Computed values

- Pa5PuN6 (No. 12): r2SCAN meta-GGA magnetic moment 0.39 μB/atom